Calculated properties

PBE run on CdO₆SnTi₂ (space group R3), vanadium-for-Sn substitution, 1 in 4 (remark: doubtful: it includes the strain energy of another functional's geometry) finished: ΔE_sub = -1.19 eV
MACE-MPA-0+D3(BJ) (machine-learned potential) run on Hf4ZrSe10 (space group C2/m), sheet, 1 layer finished: formation energy = -1.26 eV/atom
PET-OMat-S (machine-learned potential) run on ordered Ta₀.₅Nb₀.₅N (space group P6̄m2) finished: second-order elastic constant C44 = 183.8 GPa
PBE run on Al₂As₂Ga₃Sb₃ (space group R3m), (112̄0) surface, 8.5 Å film finished: calculated lowest direct bandgap = 1.181 eV
PBEsol run on tetragonal PbTiO3 (space group P4mm), neutral Ti vacancy, 30-atom cell finished: mean radial displacement of the defect's first coordination shell (positive outward) = 0.301 Å, largest atomic shift in the host crystal = 1.233 Å
LDA run on BrINbO (space group C2) (remark: doubtful) finished: hole effective mass m_h* harmonically averaged over directions = 3.802 m₀
PBEsol run on CHf₂O (space group R3̄m), N_C center, 14.3% N finished: unit-cell parameter a = 3.217 Å, cell length c = 15.81 Å, average bond length at the dopant site (6 nearest neighbors) = 2.217 Å, atomic volume change ΔΩ/Ω_0 = -0.621 %
PBE+D3(BJ) run on AsIMo (space group R3m), ultrathin sheet, 3 layers finished: cleavage energy = 1.17 J/m^2
r2SCAN run on CoGeRuSi (space group P2₁), (100) surface, 9.2 Å film finished: density of electronic states g(E) within roughly 0.2 eV on either side of the Fermi level = 0.481 states/eV per atom, degree of spin polarisation around E_F = -2.06 %, highest spin moment of any atom = 0.718 μB
PBEsol run on Sr (space group Im3̄m), (311) surface, 6.5 Å film finished: surface energy γ = 0.45 J/m^2
HSE06 run on ordered LaCl₁.₅Br₁.₅ (space group Pm) finished: calculated largest eigenvalue gap in the neighborhood of the Fermi level = 5.039 eV, calculated energy gap between occupied and unoccupied states = 5.039 eV
PBEsol run on B2 NiAl (space group Pm-3m), (110) surface, 18.4 Å film (remark: doubtful: it includes the strain energy of another functional's geometry) finished: surface energy γ = 1.86 J/m^2
r2SCAN run on ordered Si₂.₂₅Ge₀.₇₅N₄ (space group P1), V_N× center (site 3 of 16), 28-atom cell, from the pure elements (remark: doubtful: it includes the strain energy of another functional's geometry) finished: energy of formation = 5.98 eV
PBE run on Al₄Ti, slab cut parallel to the (001) plane, about 10 Å thick ({310} on the underlying cubic axes), with Pt for the outermost Al finished: density of electronic states g(E) within roughly 0.2 eV on either side of the Fermi level = 0.767 states/eV per atom
r2SCAN run on HfTiO4 (space group I41/a) (remark: doubtful: the cell and its end members may not have kept one structure) finished: alloy formation enthalpy from the P42/nmc parent compounds HfO₂ and TiO₂ = -60.15 meV per atom
PBE run on akimotoite (MgO₃Si) (space group R3̄), (101̄1) surface, 3.9 Å film finished: conduction band minimum below the vacuum level = 2.26 eV
PET-OMAD-S (machine-learned potential) run on double perovskite AgCs₂F₆In finished: mean atomic volume = 18.3 Å3/atom
HSE06 run on hexagonal InN finished: calculated E_gap = 0.73 eV [lab value: band gap = 0.69 eV (wurtzite, 298 K)]
PBE run on BaGeO₃ (space group P6₃/mmc) finished: m_e* = 0.36 m₀
PBEsol run on Ga3P2As (space group I-4m2), (100) surface, 5.8 Å film finished: calculated lowest direct bandgap = 0.745 eV
MACE-MPA-0 (machine-learned potential) run on Cd₂O₆SiSn (space group R3) finished: formation energy = -1.75 eV/atom
LDA run on GaAl2 (space group I4/mmm), (001) surface, 17.6 Å film finished: density of electronic states g(E) within roughly 0.2 eV on either side of the Fermi level = 0.402 states/eV per atom
PBE run on LaO₂Rb (space group R3̄m), (112̄0) surface, 7.5 Å film finished: conduction band minimum below the vacuum level = 1.14 eV
SevenNet-0 (machine-learned potential) run on full-Heusler Co₂GaMn, Zn_Ga center, 1 in 8 finished: ΔE_sub = 0.75 eV